{"compound": "cobalt tin silicide Co₃SnSi", "space_group": "Pmc2₁, No. 26", "method": "r2SCAN meta-GGA", "remark": "the magnetic order is undecided", "maximum on-site magnetic moment [μ_B]": 1.73, "volume magnetization μ0M [T]": 0.49, "modulus of the electron spin polarization P(EF) [%]": 16, "energy gain of the FM state over the most stable alternative spin configuration [meV per magnetic atom]": 1}
{"compound": "Tl₂RaGeTe₄", "space_group": "P2₁/c, No. 14", "method": "HSE06 hybrid DFT", "theoretical direct gap Eg^dir [eV]": 1.72}
{"compound": "copper vanadium oxide CuVO₃", "space_group": "Im3̄, No. 204", "method": "r2SCAN+U, harmonic", "r2SCAN+U frequency of the lowest zone-center optical mode (imaginary reported as negative) [cm⁻¹]": -79, "r2SCAN+U maximum zone-center phonon frequency without the nonanalytic correction [cm⁻¹]": 631, "lowest phonon frequency at cell-doubling wave vectors (r2SCAN+U, negative if imaginary) [cm⁻¹]": -194, "imaginary soft-mode frequency from r2SCAN with a Hubbard U correction (most negative value, 0 if none) [cm⁻¹]": -194, "phonon ω_max (r2SCAN+U) [cm⁻¹]": 667}
{"compound": "Fe₂SBr₂", "space_group": "F222, No. 22", "method": "r2SCAN+rVV10", "cell volume per atom [A^3/atom]": 24}